Calculated properties

Crystal & Symmetry & Method & Result & expt. \\
\hline
SrHF & Pnma & r2SCAN shifted to the HSE06 gap & refractive index at 589 nm (along a) 1.65; refractive index at 589 nm (along b) 1.63; refractive index at 589 nm (along c) 1.62 & - \\
Li4MgPoO6 & C2 & r2SCAN shifted to the HSE06 gap & refractive index at 589 nm (at 32° from c) 1.94; refractive index at 589 nm (along b) 1.97; refractive index at 589 nm (at 12° from a) 1.98 & - \\
CaRhTeO6 & P-31c & r2SCAN shifted to the HSE06 gap & refractive index at 589 nm (across c) 2.58; refractive index at 589 nm (along c) 1.76 & - \\
ordered Ba$_{0.5}$Ca$_{0.5}$O$_{2}$ & P$\bar{1}$ & r2SCAN shifted to the HSE06 gap & refractive index at 589 nm (at 32° from a) 1.73; refractive index at 589 nm (at 37° from c) 1.77; refractive index at 589 nm (at 38° from b) 1.88 & - \\
Li$_{4}$P$_{2}$O$_{7}$ (lithium pyrophosphate) & P-1, triclinic & r2SCAN shifted to the HSE06 gap & refractive index at 589 nm (at 43° from b) 1.53; refractive index at 589 nm (at 42° from a) 1.54; refractive index at 589 nm (at 43° from c) 1.55 & - \\
C$_{20}$H$_{22}$B$_{2}$N$_{2}$O$_{14}$ & P-1, triclinic & r2SCAN+rVV10 shifted to the HSE06 gap & refractive index at 589 nm (at 28° from a) 1.51; refractive index at 589 nm (at 11° from b) 1.93; refractive index at 589 nm (at 26° from c) 1.93 & - \\
TbCsS$_{2}$ & P6$_{3}$/mmc, hexagonal & r2SCAN+rVV10 shifted to the HSE06 gap & refractive index at 589 nm (across c) 2.30; refractive index at 589 nm (along c) 2.23 & - \\
K3AlS3 & C2/m & r2SCAN+rVV10 shifted to the HSE06 gap & refractive index at 589 nm (at 30° from c) 1.87; refractive index at 589 nm (along b) 1.90; refractive index at 589 nm (at 43° from a) 1.90 & - \\
CdY$_{2}$F$_{8}$ & C2/m, monoclinic & r2SCAN shifted to the HSE06 gap & refractive index at 589 nm (at 37° from a) 1.57; refractive index at 589 nm (at 17° from c) 1.60; refractive index at 589 nm (along b) 1.60 & - \\
Ba$_{3}$TeO$_{6}$ (barium orthotellurate) & P2$_{1}$/c, monoclinic & r2SCAN shifted to the HSE06 gap & refractive index at 589 nm (nearly perpendicular to the ab plane) 1.90; refractive index at 589 nm (along b) 1.91; refractive index at 589 nm (at 9° from a) 1.91 & - \\
Rb3Li2AuF9 & P-3m1 & r2SCAN shifted to the HSE06 gap & refractive index at 589 nm (across c) 1.85; refractive index at 589 nm (along c) 1.67 & - \\
AlGeI & Cmcm, orthorhombic & r2SCAN+rVV10 shifted to the HSE06 gap & refractive index at 589 nm (along a) 3.32; refractive index at 589 nm (along b) 2.92; refractive index at 589 nm (along c) 3.06 & - \\
Pb$_{2}$Li$_{3}$NaO$_{6}$ & C2/m, monoclinic & r2SCAN shifted to the HSE06 gap & refractive index at 589 nm (nearly perpendicular to the ab plane) 2.07; refractive index at 589 nm (along b) 2.11; refractive index at 589 nm (at 5° from a) 2.13 & - \\
BeNa$_{2}$S$_{2}$ & Ibam, orthorhombic & r2SCAN shifted to the HSE06 gap & refractive index at 589 nm (along a) 2.03; refractive index at 589 nm (along b) 2.02; refractive index at 589 nm (along c) 2.08 & - \\
CdKAsBr$_{6}$ & P312, trigonal & r2SCAN+rVV10 shifted to the HSE06 gap & refractive index at 589 nm (across c) 2.21; refractive index at 589 nm (along c) 2.17 & - \\
OsPbF$_{7}$ & P-1, triclinic & r2SCAN+rVV10 shifted to the HSE06 gap & refractive index at 589 nm (at 40° from a) 1.80; refractive index at 589 nm (nearly perpendicular to the ac plane) 1.82; refractive index at 589 nm (at 29° from c) 1.82 & - \\
CoCaCl$_{4}$ & Cmcm, orthorhombic & r2SCAN+U+rVV10 shifted to the HSE06 gap & refractive index at 589 nm (along a) 1.73; refractive index at 589 nm (along b) 1.73; refractive index at 589 nm (along c) 1.76 & - \\
PdB$_{2}$O$_{4}$ & I-42d, tetragonal & r2SCAN shifted to the HSE06 gap & refractive index at 589 nm (across c) 2.00; refractive index at 589 nm (along c) 1.94 & - \\
V$_{3}$BaO$_{8}$ & P-1, triclinic & r2SCAN+U shifted to the HSE06 gap & refractive index at 589 nm (nearly perpendicular to the ac plane) 2.18; refractive index at 589 nm (at 44° from c) 2.20; refractive index at 589 nm (at 26° from a) 2.30 & - \\
CoRbF$_{4}$ & P-1, triclinic & r2SCAN+U shifted to the HSE06 gap & refractive index at 589 nm (at 42° from a) 1.49; refractive index at 589 nm (at 47° from b) 1.53; refractive index at 589 nm (at 49° from c) 1.59 & - \\
ZnCeKSe$_{3}$ & Cmcm, orthorhombic & r2SCAN+rVV10 shifted to the HSE06 gap & refractive index at 589 nm (along a) 2.25; refractive index at 589 nm (along b) 2.13; refractive index at 589 nm (along c) 2.25 & - \\
C$_{3}$H$_{4}$N$_{4}$Na$_{2}$O$_{7}$ & C2/c, monoclinic & r2SCAN+rVV10 shifted to the HSE06 gap & refractive index at 589 nm (along b) 1.59; refractive index at 589 nm (along c) 1.95; refractive index at 589 nm (perpendicular to the bc plane) 2.48 & - \\
azurite Cu$_{3}$(CO$_{3}$)$_{2}$(OH)$_{2}$ & - & r2SCAN shifted to the HSE06 gap & refractive index at 589 nm (along b) 1.78; refractive index at 589 nm (along a) 1.80; refractive index at 589 nm (perpendicular to the ab plane) 1.87 & refractive index 1.758 (azurite, at 589 nm, biaxial crystal) \\
K2Tl3Cl5 & C2/m & r2SCAN+rVV10 shifted to the HSE06 gap & refractive index at 589 nm (along b) 1.92; refractive index at 589 nm (nearly perpendicular to the ab plane) 1.99; refractive index at 589 nm (at 5° from a) 2.02 & - \\
HfEr$_{2}$S$_{5}$ & Pnma, orthorhombic & r2SCAN shifted to the HSE06 gap & refractive index at 589 nm (along a) 2.96; refractive index at 589 nm (along b) 3.03; refractive index at 589 nm (along c) 2.97 & - \\
HoSrIO$_{6}$ & P-31c, trigonal & r2SCAN shifted to the HSE06 gap & refractive index at 589 nm (across c) 1.82; refractive index at 589 nm (along c) 1.75 & - \\
Mg$_{3}$Cs$_{2}$Br$_{8}$ & C2/m, monoclinic & r2SCAN+rVV10 shifted to the HSE06 gap & refractive index at 589 nm (along b) 1.74; refractive index at 589 nm (at 6° from c) 1.74; refractive index at 589 nm (nearly perpendicular to the bc plane) 1.75 & - \\
InBrF2 & C2/m & r2SCAN+rVV10 shifted to the HSE06 gap & refractive index at 589 nm (at 40° from a) 1.62; refractive index at 589 nm (along b) 1.76; refractive index at 589 nm (at 48° from c) 1.83 & - \\
MnCuBi$_{2}$O$_{6}$ & C2, monoclinic & r2SCAN+U shifted to the HSE06 gap & refractive index at 589 nm (nearly perpendicular to the bc plane) 2.79; refractive index at 589 nm (along b) 2.98; refractive index at 589 nm (at 8° from c) 3.11 & - \\
C11H11ClN4O2 & Cc & r2SCAN+rVV10 shifted to the HSE06 gap & refractive index at 589 nm (at 36° from a) 1.63; refractive index at 589 nm (at 23° from c) 1.91; refractive index at 589 nm (along b) 2.01 & - \\
C$_{7}$H$_{13}$NO$_{2}$ & P-1, triclinic & r2SCAN+rVV10 shifted to the HSE06 gap & refractive index at 589 nm (at 54° from a) 1.58; refractive index at 589 nm (at 44° from c) 1.63; refractive index at 589 nm (at 47° from c) 1.67 & - \\
AgFr$_{2}$F$_{8}$ & I4/mmm, tetragonal & r2SCAN shifted to the HSE06 gap & refractive index at 589 nm (across c) 1.71; refractive index at 589 nm (along c) 2.53 & - \\